First-principles data

compound; system; theory; remark; log10 of the upper-bound first-order rate constant (s⁻¹) in the high-pressure limit at 200 °C; log10 of the upper-bound first-order rate constant (s⁻¹) in the high-pressure limit at 300 °C; log10 of the upper-bound first-order rate constant (s⁻¹) in the high-pressure limit at 400 °C
the gas-phase reaction [Ga(OEt)]2 → 2 Ga(OEt); -; a collision-limit estimate on r²SCAN-D4//PBE0-D3(BJ); not checked against measurements; 5.1; 7.5; 9.2
gas-phase reaction GeCl3(NEt2) → GeCl3 + NEt2; -; a collision-limit estimate on r²SCAN-D4//PBE0-D3(BJ); not checked against measurements; -9.2; -4.2; -0.6
gas-phase reaction Mo(nPr)F5 → MoF5 + nPr; -; a collision-limit estimate on r²SCAN-D4//PBE0-D3(BJ); not checked against measurements; 7.0; 9.3; 11.0
gas-phase reaction Nb(vinyl)Cl4 → NbCl4 + vinyl; -; a collision-limit estimate on ωB97M-V//PBE0-D3(BJ); not checked against measurements; -1.6; 1.9; 4.4
gas-phase reaction RhCp(vtms)(CO) → RhCp(vtms) + CO; vtms: vinyltrimethylsilane; a collision-limit estimate on ωB97M(2)//PBE0-D3(BJ); not checked against measurements; -0.8; 2.5; 4.7
gas-phase reaction TiCl3(NC4H8) → TiCl3 + NC4H8; NC4H8: pyrrolidino; a collision-limit estimate on CCSD(T)//PBE0-D3(BJ); not checked against measurements; -16.4; -10.2; -5.8
gas-phase reaction Ir(EtCp)(chd) → Ir(EtCp) + chd; chd: 1,3-cyclohexadiene; a collision-limit estimate on ωB97M-V//PBE0-D3(BJ); not checked against measurements; -28.4; -19.7; -13.6
gas-phase reaction [Y(OiPr)3]2 → 2 Y(OiPr)3; -; a collision-limit estimate on ωB97M-V//PBE0-D3(BJ); not checked against measurements; -8.4; -2.8; 1.1
gas-phase reaction ZrCl2 → ZrCl + Cl; -; a collision-limit estimate on PBE0-D3(BJ); "not checked against measurements; a ground state's spin is unsure; spin-orbit coupling is treated only roughly"; -40.8; -30.9; -23.9
gas-phase reaction [Mg(NEtMe)2]2 → 2 Mg(NEtMe)2; -; a collision-limit estimate on ωB97M(2)//PBE0-D3(BJ); not checked against measurements; -7.4; -2.6; 0.8
gas-phase reaction SiH3I → SiH3 + I; -; a collision-limit estimate on CCSD(T)//PBE0-D3(BJ); not checked against measurements; -16.9; -11.1; -7.1
gas-phase reaction SnH2Cl2 → SnH2Cl + Cl; -; a collision-limit estimate on PBE0-D3(BJ); not checked against measurements; -24.5; -17.3; -12.2
gas-phase reaction InMe2(NEtMe) → InMe2 + NEtMe; -; a collision-limit estimate on ωB97M-V//PBE0-D3(BJ); not checked against measurements; -9.2; -4.2; -0.6
gas-phase reaction Cr(C6H6)2 → Cr(C6H6) + C6H6; -; a collision-limit estimate on ωB97M-V//PBE0-D3(BJ); "not checked against measurements; unsure, as CCSD(T) disagrees"; -4.0; 0.5; 3.7
the gas-phase reaction Sc(SMe)3 → Sc(SMe)2 + SMe; -; a collision-limit estimate on ωB97M(2)//PBE0-D3(BJ); not checked against measurements; -21.9; -14.9; -9.9
gas-phase reaction CH3Br → CH3 + Br; -; a collision-limit estimate on PBE0-D3(BJ); not checked against measurements; -15.3; -9.8; -5.8
the gas-phase reaction WOF4(PMe3) → WOF4 + PMe3; -; a collision-limit estimate on CCSD(T)//PBE0-D3(BJ); not checked against measurements; 6.8; 8.7; 10.0
gas-phase reaction BH2(tBu) → BH2 + tBu; -; a collision-limit estimate on PBE0-D3(BJ); not checked against measurements; -23.3; -15.9; -10.8
gas-phase reaction ZrCl4(NHMe2) → ZrCl4 + HNMe2; -; a collision-limit estimate on r²SCAN-D4//PBE0-D3(BJ); not checked against measurements; 7.3; 9.1; 10.5
gas-phase reaction MnCp(CO)2(CNMe) → MnCp(CO)2 + CNMe; CNMe: methyl isocyanide; a collision-limit estimate on ωB97M(2)//PBE0-D3(BJ); "not checked against measurements; far from the other functionals; a ground state's spin is unsure"; -14.8; -8.9; -4.7
gas-phase reaction [Be(OEt)2]2 → 2 Be(OEt)2; -; a collision-limit estimate on ωB97M(2)//PBE0-D3(BJ); not checked against measurements; -5.1; -0.5; 2.6
the gas-phase reaction [InH2Br]2 → 2 InH2Br; -; a collision-limit estimate on r²SCAN-D4//PBE0-D3(BJ); not checked against measurements; 3.9; 6.3; 8.0
the gas-phase reaction Hf(iBu)(OMe)3 → Hf(OMe)3 + iBu; -; a collision-limit estimate on ωB97M(2)//PBE0-D3(BJ); not checked against measurements; -12.3; -6.3; -2.0
gas-phase reaction InH2Cl → InH2 + Cl; -; a collision-limit estimate on PBE0-D3(BJ); not checked against measurements; -28.6; -20.8; -15.3
gas-phase reaction NbF4I → NbF4 + I; -; a collision-limit estimate on PBE0-D3(BJ); not checked against measurements; -5.9; -2.0; 0.8
gas-phase reaction Si(OMe)3(Me-amd) → Si(OMe)2(Me-amd) + OMe; Me-amd: N,N'-dimethylacetamidinato; a collision-limit estimate on PBE0-D3(BJ); not checked against measurements; -27.7; -19.4; -13.6
gas-phase reaction Sn(NHMe)4 → Sn(NHMe)3 + NHMe; -; a collision-limit estimate on ωB97M(2)//PBE0-D3(BJ); not checked against measurements; -10.9; -5.6; -1.9
the gas-phase reaction Ta(CF3)Cl4 → Ta(CF3)Cl3 + Cl; -; a collision-limit estimate on ωB97M-V//PBE0-D3(BJ); not checked against measurements; -21.5; -14.8; -10.1
gas-phase reaction HfCl3(NEtMe) → HfCl3 + NEtMe; -; a collision-limit estimate on ωB97M(2)//PBE0-D3(BJ); not checked against measurements; -26.1; -18.2; -12.7
gas-phase reaction GaH3(OH2) → GaH3 + H2O; -; a collision-limit estimate on ωB97M-V//PBE0-D3(BJ); not checked against measurements; 10.6; 11.4; 12.0
the gas-phase reaction Mg(CF3)2 → Mg(CF3) + CF3; -; a collision-limit estimate on PBE0-D3(BJ); not checked against measurements; -8.3; -3.6; -0.3
gas-phase reaction Ga(iPrCp)3 → Ga(iPrCp)2 + iPrCp; -; a collision-limit estimate on PBE0-D3(BJ); "not checked against measurements; a species has a lower, rearranged form"; -5.3; -0.4; 3.0